Calculated properties

When rhombohedral alumina (011̄2) covered by orthorhombic ScAlN₂ (010) [wurtzite (10-10)] is calculated with r2SCAN+rVV10 with HSE06 band edges, the valence offset (film less substrate) is 1.92 eV and the conduction offset (film less substrate) is -2.07 eV.

When chalcopyrite silver aluminum telluride (110) covered by chalcopyrite silver gallium telluride (110), fit 4 is calculated with r2SCAN+rVV10 (remark: this method missed its lab check), the valence offset (film less substrate) is 0.19 eV and the conduction offset (film less substrate) is -0.78 eV.

We ran r2SCAN+rVV10 with dielectric-dependent hybrid r2SCAN band edges on I-42d ZnGeAs2(110) on P-4m2 Ga2AsP(100) [zincblende (110)] (remark: not checked against measurements) and found that its valence offset (film less substrate) is 0.31 eV and its conduction offset (film less substrate) is -0.56 eV.

We ran r2SCAN+rVV10 with HSE06 band edges on I-42d CdSnAs2(110) on F-43m GaSb(110) (remark: not checked against measurements) and found that its valence offset (film less substrate) is -0.47 eV and its conduction offset (film less substrate) is -0.90 eV.

We ran r2SCAN+rVV10 with HSE06 band edges on trigonal strontium metaantimonate (101̄2) covered by orthorhombic Ca₃VN₃ (100) and found that its valence offset (film less substrate) is 4.33 eV and its conduction offset (film less substrate) is 1.38 eV.

When trigonal GST (0001) covered by cubic cesium tellurium bromide (111) is calculated with r2SCAN+rVV10 with HSE06 band edges, the valence offset (film less substrate) is -1.69 eV and the conduction offset (film less substrate) is 0.42 eV.

When hexagonal molybdenum disulfide (0001) covered by tetragonal copper zinc germanium selenide (101) is calculated with r2SCAN+rVV10 with HSE06 band edges, the valence offset (film less substrate) is -0.07 eV and the conduction offset (film less substrate) is -0.72 eV.

When P21/m HfSe3(001) on F-43m BN(100) is calculated with r2SCAN+rVV10 with HSE06 band edges, the valence offset (film less substrate) is 0.97 eV and the conduction offset (film less substrate) is -4.00 eV.

We ran r2SCAN+rVV10 with HSE06 band edges on tetragonal Cu₂ZnSiTe₄ (110) covered by cubic carbon (110) and found that its valence offset (film less substrate) is -0.99 eV and its conduction offset (film less substrate) is 3.44 eV.

When hexagonal magnesium telluride (112̄0) covered by cubic Cu₃VS₄ (100) is calculated with r2SCAN+rVV10 with HSE06 band edges, the valence offset (film less substrate) is -0.09 eV and the conduction offset (film less substrate) is -1.21 eV.

When cubic rubidium selenide (110) covered by monoclinic bismuth dioxide (100) is calculated with r2SCAN+rVV10 with HSE06 band edges, the valence offset (film less substrate) is -1.86 eV and the conduction offset (film less substrate) is -2.18 eV.

We ran r2SCAN+rVV10 with HSE06 band edges on cubic aluminum phosphide (110) covered by defect chalcopyrite zinc indium selenide (100) and found that its valence offset (film less substrate) is 0.24 eV and its conduction offset (film less substrate) is -0.20 eV.

When B1 potassium iodide (110) covered by cubic cadmium selenide (110) is calculated with r2SCAN+rVV10 with HSE06 band edges, the valence offset (film less substrate) is 0.55 eV and the conduction offset (film less substrate) is -2.77 eV.

We ran HSE06 hybrid DFT on tetragonal cadmium tin phosphide (110) covered by tetragonal copper gallium telluride (110) (remark: not checked against measurements) and found that its valence offset (film less substrate) is 0.60 eV and its conduction offset (film less substrate) is 0.60 eV.

When tetragonal cadmium silicon arsenide (101) covered by tetragonal zinc germanium arsenide (101), fit 2 is calculated with r2SCAN+rVV10 (remark: not checked against measurements), the valence offset (film less substrate) is 0.30 eV and the conduction offset (film less substrate) is -0.22 eV.

We ran r2SCAN+rVV10 with HSE06 band edges on hexagonal InGaO₃ (101̄0) covered by orthorhombic BaAu₂P₄ (011) and found that its valence offset (film less substrate) is 3.06 eV and its conduction offset (film less substrate) is 0.53 eV.